Calculated properties

formula; system; theory; remark; result
Pca2₁ ZrO2 with 6.25% Fe on cation sites, compensated by vacancies on 1.56% of O sites; stress-free, one quasi-random Zr30Fe2O63 cell; LDA; not checked against measurements; calculated band gap (counting any defect levels) 0.91 eV
amorphous Si3N4 with surface densities of 4.3 NH2 and 4.3 NH per nm²; reaction N-H* + EtI → N-C2H5* + HI (EtI = iodoethane), 1.16 nm² cell; r²SCAN+rVV10; "its edge-sharing tetrahedra may be unusually reactive; one patch of a glass that a learned potential made; the slab has a lower form"; C–N bond length of the newly formed bond in the product 1.46 Å
amorphous Al2O3 with 7.2×10¹⁴ OH/cm²; "reaction O-H* + Ru(EtCp)2 → O-Ru(EtCp)* + EtCpH (Ru(EtCp)2 = bis(ethylcyclopentadienyl)ruthenium) at a full inhibitor layer of acetic acid (bound by AcOH + OH* → C2H3O2* + H2O; 5.4 per nm²), 1.11 nm² cell, gas at 10 Pa"; transition-state theory on r²SCAN+rVV10; "not checked against measurements; crowded by its periodic images; from a constrained structure, not a true saddle; one patch of a glass that a learned potential made; the reference layer relaxed to a lower form; the slab has a lower form; with estimated vibrations"; "log10 of the forward prefactor in s⁻¹ at 250 °C, with the adsorbed state as the initial state 11.9; log10 of the rate constant from the adsorbed state in s⁻¹ at 250 °C -48.1"
gas-phase ion-pair formation e⁻ + RhMe(CO) → Rh(CO)⁺ + CH3⁻ + e⁻; -; PBE0-D3(BJ)//ωB97X-D3(BJ); not checked against measurements; thermochemical threshold at 0 K 10.14 eV